Calculated properties

Bi$_4$B$_6$O$_{15}$ (C2/c, monoclinic), Si-for-B substitution by the study of a defect in HSE06 (with r2SCAN+rVV10's lattice and size correction) → defect's acceptor level by HSE06, above the valence-band top 3.92 eV, defect's deepest level by HSE06, from the nearer band edge 0.71 eV, Si's donor level below the conduction-band bottom, by HSE06 0.71 eV
Pb6GeO8 (F-43m) by HSE06 → least vertical distance from the electrons' band to the next, near its edge, in HSE06, up to 5 eV 0.80 eV
LaNbN$_2$ (Pnma, orthorhombic) by r²SCAN → shear modulus 109 GPa, Young's modulus 277 GPa
LaBiOS2 (P4/nmm) by the RPA on parting layers (on PBEsol's orbitals, with r2SCAN+D4's spacing and relaxation) → exfoliation energy by the RPA 32.9 meV/Å²
Ba$_4$InI$_3$(021) surface (P2/c, monoclinic) by r2SCAN+rVV10 → surface energy 0.40 J/m2
Sc$_3$As$_2$Se(01$\bar{1}$2) surface (P$\bar{3}$m1, trigonal) by r2SCAN+rVV10 → surface energy 0.86 J/m2
Mg$_3$WN$_4$ (Pmn2$_1$, orthorhombic) by HSE06 → theoretical band gap 4.83 eV
Tb$_{10}$Si$_3$Sb$_3$ (P$\bar{6}$2m, hexagonal) by r2SCAN+rVV10 → bulk modulus 76 GPa
MgVO3 (Cmcm) by HSE06, of the electrons alone, at long wavelengths → refractive index 1.724, birefringence 0.144
Pb24MgSn8Te32 (Cm), no spin by r2SCAN+rVV10 → volume 33.7 Å³/atom
CdZnGe2As4 (I-4), (110) surface by r2SCAN+rVV10 → surface energy 0.76 J/m2
MgSn2O3 (Pnma) by r2SCAN+U, scaled to measurement → energy of Mn²⁺'s emission from r2SCAN+U 1.81 eV